P-6m2 NbN(10-10) on F-43m GaP(110); r2SCAN+rVV10; shortest distance across 1.76 Å; interface dipole 1.39 eV
F-43m CdS(110) on C2/m Ga2O3(100), fit 2; r2SCAN+rVV10 with HSE06 band edges; valence offset (film less substrate) 1.69 eV; conduction offset (film less substrate) -0.371 eV
junction between GaAsP (P fraction 0.625) and GaP, coherently strained to (001)-oriented Al₀.₁₈₇₅Ga₀.₈₁₂₅P; HSE06 + spin-orbit coupling; electron barrier from the first layer into the second -0.00274 eV; hole barrier from the first layer into the second 0.308 eV; calculated first layer's gap 1.90 eV; calculated second layer's gap 2.21 eV
Ti₃O(0001) on top of CaIn₂P₂(0001); r2SCAN+rVV10; shortest distance across 2.59 Å; interface dipole 0.230 eV